DFT results

RbSn2AsBr2 (space group P-6m2), on the lattice of RbPb2AsBr2; PET-OMat-S (machine-learned potential); elastic stiffness coefficient c44: 9.27 GPa; ν_VRH: 0.312; longitudinal wave velocity of the polycrystalline aggregate: 2.744 km/s; polycrystalline transverse sound velocity: 1.433 km/s; Debye temperature (elastic): 145.9 K